{"formula": "AgCuAl3", "sg": "I4mm", "case": "neutral Ag vacancy, 45-atom cell", "xc": "HSE06", "remark": "doubtful", "density of states N(E) averaged over approximately E_F ± 0.4 eV [states/eV per atom]": 0.292}